Relaxed structures from a DFT study of the aqueous equilibrium [Ru(C2H3O2)(H2O)5]⁺ ⇌ [Ru(C2H3O2)(OH)(H2O)4] + H⁺; ligand, in any protonation state: acetate

They can include metastable forms and fragments. Learned potentials proposed many of the starting structures.

A dissolved species (2 C, 12 H, 7 O and 1 Ru atoms, singlet), relaxed in B3LYP-D4 in a continuum of water:
22
pbc="F F F"
Ru 0.106 -0.699 -0.564
O -1.093 2.191 0.537
C -0.471 1.532 1.419
C -0.332 2.128 2.803
O 0.062 0.392 1.219
H 0.276 3.045 2.738
H -1.324 2.42 3.181
H 0.143 1.429 3.503
O -1.059 0.824 -1.657
O 0.2 -1.959 -2.333
O -1.731 -1.667 0.007
O 1.162 -2.189 0.429
O 1.96 0.27 -1.068
H -0.542 1.271 -2.343
H -1.138 1.48 -0.896
H 0.801 -2.712 -2.202
H 0.53 -1.513 -3.13
H -1.532 -2.466 0.525
H -2.252 -1.984 -0.749
H 1.399 -1.874 1.313
H 2.128 0.32 -2.023
H 2.707 -0.241 -0.71

A dissolved species (2 C, 10 H, 6 O and 1 Ru atoms, singlet), relaxed in B3LYP-D4 in a continuum of water:
19
pbc="F F F"
Ru 0.398 0.267 0.474
O -0.006 0.068 -1.617
C -0.796 -0.919 -1.443
C -1.519 -1.552 -2.592
O -0.964 -1.317 -0.246
H -1.655 -2.628 -2.415
H -2.519 -1.091 -2.672
H -0.982 -1.381 -3.534
O 1.762 1.803 0.846
O -1.262 1.613 0.639
O 2.075 -1.053 0.243
O 0.741 0.316 2.616
H 1.381 2.665 0.621
H -0.029 0.598 3.136
H -1.962 1.29 1.229
H 2.135 -1.723 0.945
H 1.29 1.131 2.471
H -1.001 2.475 1.006
H 2.913 -0.564 0.294

A dissolved species (2 C, 12 H, 7 O and 1 Ru atoms, singlet), relaxed in B3LYP-D4 in a continuum of water:
22
pbc="F F F"
Ru 0.617 0.118 -0.773
O -1.231 -1.622 1.384
C -1.27 -0.375 1.607
C -2.106 0.12 2.768
O -0.645 0.49 0.917
H -2.112 1.216 2.829
H -3.137 -0.252 2.665
H -1.702 -0.295 3.706
O 1.881 -0.07 -2.427
O -1.072 0.278 -2.094
O 0.928 2.254 -0.891
O 0.3 -1.999 -0.648
O 2.342 -0.057 0.499
H 1.106 -2.481 -0.406
H 1.341 2.517 -1.73
H -1.726 -0.432 -1.977
H 3.145 -0.095 -0.049
H 1.839 -0.973 -2.772
H 0.104 2.768 -0.846
H 2.474 0.706 1.086
H -0.779 0.197 -3.018
H -0.298 -2.013 0.17

A dissolved species (2 C, 12 H, 7 O and 1 Ru atoms, singlet), relaxed in B3LYP-D4 in a continuum of water:
22
pbc="F F F"
Ru 0.74 0.221 -0.639
O -1.46 -1.771 0.87
C -1.536 -0.57 1.272
C -2.569 -0.232 2.325
O -0.796 0.37 0.845
H -3.569 -0.518 1.963
H -2.37 -0.823 3.233
H -2.561 0.837 2.576
O 2.26 0.247 -2.075
O -0.673 0.662 -2.198
O 1.061 2.346 -0.4
O 0.423 -1.885 -0.876
O 2.199 -0.232 0.876
H 0.083 -2.111 -1.757
H 1.049 2.646 0.524
H -1.406 0.027 -2.254
H 3.093 -0.207 0.493
H 2.468 -0.658 -2.346
H 1.929 2.621 -0.741
H 2.222 0.408 1.606
H -0.232 0.615 -3.063
H -0.354 -1.993 -0.234

A dissolved species with 12 outer waters (2 C, 36 H, 19 O and 1 Ru atoms, singlet), relaxed in B3LYP-D4 in a continuum of water:
58
pbc="F F F"
Ru -0.328 0.138 0.295
O -2.202 2.687 1.29
C -1.661 2.071 2.254
C -1.937 2.544 3.662
O -0.888 1.07 2.102
H -1.578 3.58 3.769
H -3.024 2.557 3.834
H -1.451 1.909 4.412
O -1.404 1.591 -0.926
O 0.207 -0.919 -1.508
O -2.144 -1.03 0.367
O 0.777 -1.339 1.388
O 1.391 1.424 0.269
H -0.739 2.148 -1.389
H -1.796 2.148 -0.193
H 0.65 -1.779 -1.319
H 0.753 -0.429 -2.181
H -1.983 -1.889 0.833
H -2.474 -1.254 -0.518
H 0.846 -1.088 2.327
H 1.403 1.952 -0.564
H 2.221 0.893 0.31
O -1.178 -3.006 1.887
H -0.348 -2.456 1.694
H -0.992 -3.903 1.573
O 1.347 -3.175 -0.477
H 1.205 -2.652 0.355
H 0.778 -3.956 -0.406
O 1.424 0.449 -3.462
H 0.764 0.316 -4.184
H 2.261 -0.02 -3.707
O -3.828 4.835 1.74
H -3.243 4.054 1.575
H -4.175 5.07 0.867
O 3.688 -0.99 -3.85
H 4.506 -0.48 -3.947
H 3.759 -1.432 -2.962
O -0.779 0.272 -5.097
H -0.87 -0.457 -5.729
H -1.37 0.033 -4.341
O -1.348 -2.455 4.571
H -1.367 -2.732 3.622
H -2.253 -2.17 4.768
O 0.401 -0.293 4.118
H -0.224 -1.015 4.348
H -0.101 0.27 3.485
O 0.873 2.672 -2.081
H 1.165 1.955 -2.702
H 1.174 3.512 -2.456
O 3.801 -2.212 -1.421
H 3.001 -2.755 -1.269
H 3.731 -1.55 -0.691
O -2.179 -0.387 -2.788
H -2.192 0.434 -2.254
H -1.379 -0.828 -2.425
O 3.201 -0.531 0.677
H 2.33 -0.927 1.001
H 3.777 -0.477 1.454
